crystal & symmetry & functional & remark & energy of formation [eV/atom] & experimental value \\
\hline
ScInGaN3 & P-3m1 & rev-vdW-DF2 & doubtful: it includes the strain energy of another functional's geometry & -0.64 & - \\
AlCu & P4/nmm & PET-OMat-S (machine-learned potential) & - & -0.15 & AlCu (C2/m): formation enthalpy = -9.8 kcal/mol (298 K) \\
In2Al3P2As3 & R3m & PBEsol & - & -0.35 & - \\
Gd2NiAs2 & P6_3/mmc & PBE+U & - & -1.21 & - \\